Computed values

Within binary-encounter-Bethe (BEB) theory on Hartree-Fock orbitals with an ωB97M-V threshold, gaseous SnCl3(NCO) (name: trichloro(isocyanato)tin) (remark: not checked against measurements) is found to have a total electron-impact ionization cross section at the peak of 15.2 Å² and an electron energy E_max at peak ionization cross section of 78 eV. gaseous AlH2(NMe3) (name: dihydrido(trimethylamine)aluminium) was studied in binary-encounter-Bethe (BEB) theory on Hartree-Fock orbitals with an ωB97M-V threshold (remark: not checked against measurements), where its total electron-impact ionization cross section at the peak equals 14.6 Å² and its electron energy E_max at peak ionization cross section equals 66 eV. Within binary-encounter-Bethe (BEB) theory on Hartree-Fock orbitals with an ωB97M-V threshold, gaseous Sn(OH)2 (name: dihydroxotin) (remark: not checked against measurements) is found to have a total electron-impact ionization cross section at the peak of 7.18 Å² and an electron energy E_max at peak ionization cross section of 78 eV. gaseous C2F3I (name: trifluoroiodoethylene) was studied in binary-encounter-Bethe (BEB) theory on Hartree-Fock orbitals with an ωB97M-V threshold (remark: not checked against measurements), where its total electron-impact ionization cross section at the peak equals 10.1 Å² and its electron energy E_max at peak ionization cross section equals 86 eV. Within binary-encounter-Bethe (BEB) theory on Hartree-Fock orbitals with an ωB97M-V threshold, gaseous Sn(O)Me2 (name: dimethyloxotin) (remark: not checked against measurements) is found to have a total electron-impact ionization cross section at the peak of 11.9 Å² and an electron energy E_max at peak ionization cross section of 72 eV. gaseous BiBr2 (name: bismuth dibromide) was studied in binary-encounter-Bethe (BEB) theory on Hartree-Fock orbitals with an ωB97M-V threshold (remark: not checked against measurements), where its total electron-impact ionization cross section at the peak equals 12.8 Å² and its electron energy E_max at peak ionization cross section equals 57 eV. Within binary-encounter-Bethe (BEB) theory on Hartree-Fock orbitals with an ωB97M-V threshold, gaseous WO2 (name: tungsten dioxide) (remark: not checked against measurements; Hartree-Fock's electronic state may differ from DFT's; spin-contaminated) is found to have a total electron-impact ionization cross section at the peak of 7.25 Å² and an electron energy E_max at peak ionization cross section of 84 eV. gaseous Mg(OAc) (name: (acetato)magnesium) was studied in binary-encounter-Bethe (BEB) theory on Hartree-Fock orbitals with an ωB97M-V threshold (remark: not checked against measurements), where its total electron-impact ionization cross section at the peak equals 9.45 Å² and its electron energy E_max at peak ionization cross section equals 76 eV. Within binary-encounter-Bethe (BEB) theory on Hartree-Fock orbitals with an ωB97M-V threshold, gaseous GeCl4 (name: germanium tetrachloride) is found to have a total electron-impact ionization cross section at the peak of 14.5 Å². Within binary-encounter-Bethe (BEB) theory on Hartree-Fock orbitals with an ωB97M-V threshold, gaseous CHI (name: iodomethylene) (remark: not checked against measurements; a ground state's spin is unsure) is found to have a total electron-impact ionization cross section at the peak of 7.56 Å² and an electron energy E_max at peak ionization cross section of 59 eV. gaseous RhH (name: rhodium monohydride) was studied in binary-encounter-Bethe (BEB) theory on Hartree-Fock orbitals with an ωB97M-V threshold (remark: not checked against measurements; Hartree-Fock's electronic state may differ from DFT's), where its total electron-impact ionization cross section at the peak equals 6.45 Å² and its electron energy E_max at peak ionization cross section equals 70 eV. Within binary-encounter-Bethe (BEB) theory on Hartree-Fock orbitals with an ωB97M-V threshold, gaseous WF2 (name: tungsten difluoride) (remark: not checked against measurements; Hartree-Fock's electronic state may differ from DFT's; a ground state's spin is unsure) is found to have a total electron-impact ionization cross section at the peak of 6.32 Å² and an electron energy E_max at peak ionization cross section of 90 eV. gaseous ZrF4(CO) (name: carbonyltetrafluorozirconium) was studied in binary-encounter-Bethe (BEB) theory on Hartree-Fock orbitals with an ωB97M-V threshold (remark: not checked against measurements; its ionization threshold is unsure; Hartree-Fock's electronic state may differ from DFT's), where its total electron-impact ionization cross section at the peak equals 9.23 Å² and its electron energy E_max at peak ionization cross section equals 119 eV. Within binary-encounter-Bethe (BEB) theory on Hartree-Fock orbitals with an ωB97M-V threshold, gaseous MnH (name: manganese monohydride) (remark: not checked against measurements; Hartree-Fock's electronic state may differ from DFT's; a ground state's spin is unsure) is found to have a total electron-impact ionization cross section at the peak of 4.75 Å² and an electron energy E_max at peak ionization cross section of 51 eV. gaseous TaCl4(dmae) (name: tetrachloro(2-dimethylaminoethoxo)tantalum) was studied in binary-encounter-Bethe (BEB) theory on Hartree-Fock orbitals with an ωB97M-V threshold (remark: not checked against measurements; Hartree-Fock's electronic state may differ from DFT's), where its total electron-impact ionization cross section at the peak equals 28.5 Å² and its electron energy E_max at peak ionization cross section equals 77 eV. Within binary-encounter-Bethe (BEB) theory on Hartree-Fock orbitals with an ωB97M-V threshold, gaseous BCl2(dmp) (name: dichloro(3-dimethylaminopropyl)borane) (remark: not checked against measurements) is found to have a total electron-impact ionization cross section at the peak of 22.7 Å² and an electron energy E_max at peak ionization cross section of 74 eV. gaseous NiOI (name: iodooxonickel) was studied in binary-encounter-Bethe (BEB) theory on Hartree-Fock orbitals with an ωB97M-V threshold (remark: not checked against measurements; its ionization threshold is unsure; Hartree-Fock's electronic state may differ from DFT's), where its total electron-impact ionization cross section at the peak equals 9.10 Å² and its electron energy E_max at peak ionization cross section equals 66 eV. Within binary-encounter-Bethe (BEB) theory on Hartree-Fock orbitals with an ωB97M-V threshold, gaseous Cu(NH2) (name: amidocopper) (remark: not checked against measurements; Hartree-Fock's electronic state may differ from DFT's) is found to have a total electron-impact ionization cross section at the peak of 6.11 Å² and an electron energy E_max at peak ionization cross section of 99 eV. Within binary-encounter-Bethe (BEB) theory on Hartree-Fock orbitals with an ωB97M-V threshold, gaseous MoH2F2 (name: difluorodihydridomolybdenum) (remark: not checked against measurements; Hartree-Fock's electronic state may differ from DFT's; a ground state's spin is unsure) is found to have a total electron-impact ionization cross section at the peak of 6.80 Å² and an electron energy E_max at peak ionization cross section of 97 eV. gaseous CoCl2(NH2) (name: amidodichlorocobalt) was studied in binary-encounter-Bethe (BEB) theory on Hartree-Fock orbitals with an ωB97M-V threshold (remark: not checked against measurements; Hartree-Fock's electronic state may differ from DFT's), where its total electron-impact ionization cross section at the peak equals 11.0 Å² and its electron energy E_max at peak ionization cross section equals 77 eV. Within binary-encounter-Bethe (BEB) theory on Hartree-Fock orbitals with an ωB97M-V threshold, gaseous TiCl3Br (name: bromotrichlorotitanium) (remark: not checked against measurements; Hartree-Fock's electronic state may differ from DFT's) is found to have a total electron-impact ionization cross section at the peak of 15.4 Å² and an electron energy E_max at peak ionization cross section of 71 eV. gaseous CuCp(CNMe) (name: (cyclopentadienyl)(methyl isocyanide)copper) was studied in binary-encounter-Bethe (BEB) theory on Hartree-Fock orbitals with an ωB97M-V threshold (remark: not checked against measurements; Hartree-Fock's electronic state may differ from DFT's), where its total electron-impact ionization cross section at the peak equals 19.5 Å² and its electron energy E_max at peak ionization cross section equals 84 eV. Within binary-encounter-Bethe (BEB) theory on Hartree-Fock orbitals with an ωB97M-V threshold, gaseous AlH3(C2H4) (name: (ethylene)trihydridoaluminium) (remark: not checked against measurements) is found to have a total electron-impact ionization cross section at the peak of 9.69 Å² and an electron energy E_max at peak ionization cross section of 62 eV. Within binary-encounter-Bethe (BEB) theory on Hartree-Fock orbitals with an ωB97M-V threshold, gaseous ZnMe(NCO) (name: (isocyanato)(methyl)zinc) (remark: not checked against measurements) is found to have a total electron-impact ionization cross section at the peak of 9.83 Å² and an electron energy E_max at peak ionization cross section of 88 eV. gaseous InH3(CO) (name: carbonyltrihydridoindium) was studied in binary-encounter-Bethe (BEB) theory on Hartree-Fock orbitals with an ωB97M-V threshold (remark: not checked against measurements), where its total electron-impact ionization cross section at the peak equals 7.96 Å² and its electron energy E_max at peak ionization cross section equals 77 eV. gaseous IrCp(SMe2) (name: (cyclopentadienyl)(dimethyl sulfide)iridium) was studied in binary-encounter-Bethe (BEB) theory on Hartree-Fock orbitals with an ωB97M-V threshold (remark: not checked against measurements; Hartree-Fock's electronic state may differ from DFT's; a ground state's spin is unsure), where its total electron-impact ionization cross section at the peak equals 27.9 Å² and its electron energy E_max at peak ionization cross section equals 70 eV. Within binary-encounter-Bethe (BEB) theory on Hartree-Fock orbitals with an ωB97M-V threshold, gaseous NiHCl (name: chlorohydridonickel) (remark: not checked against measurements; Hartree-Fock's electronic state may differ from DFT's) is found to have a total electron-impact ionization cross section at the peak of 6.61 Å² and an electron energy E_max at peak ionization cross section of 73 eV. Within binary-encounter-Bethe (BEB) theory on Hartree-Fock orbitals with an ωB97M-V threshold, gaseous PbOCl (name: chlorooxolead) (remark: not checked against measurements; too low, as an outer core shell is left out) is found to have a total electron-impact ionization cross section at the peak of 8.18 Å² and an electron energy E_max at peak ionization cross section of 70 eV. gaseous PdF3 (name: palladium trifluoride) was studied in binary-encounter-Bethe (BEB) theory on Hartree-Fock orbitals with an ωB97M-V threshold (remark: not checked against measurements; its ionization threshold is unsure; Hartree-Fock's electronic state may differ from DFT's), where its total electron-impact ionization cross section at the peak equals 6.80 Å² and its electron energy E_max at peak ionization cross section equals 120 eV. Within binary-encounter-Bethe (BEB) theory on Hartree-Fock orbitals with an ωB97M-V threshold, gaseous Ga(SiMe3)Cl2 (name: dichloro(trimethylsilyl)gallium) (remark: not checked against measurements) is found to have a total electron-impact ionization cross section at the peak of 20.4 Å² and an electron energy E_max at peak ionization cross section of 72 eV. Within binary-encounter-Bethe (BEB) theory on Hartree-Fock orbitals with an ωB97M-V threshold, gaseous SiEtCl (name: chloro(ethyl)silicon) (remark: not checked against measurements) is found to have a total electron-impact ionization cross section at the peak of 12.1 Å² and an electron energy E_max at peak ionization cross section of 67 eV. Within binary-encounter-Bethe (BEB) theory on Hartree-Fock orbitals with an ωB97M-V threshold, gaseous Mo(iPrCp)2H2 (name: dihydridobis(isopropylcyclopentadienyl)molybdenum) (remark: not checked against measurements; Hartree-Fock's electronic state may differ from DFT's) is found to have a total electron-impact ionization cross section at the peak of 44.0 Å² and an electron energy E_max at peak ionization cross section of 72 eV.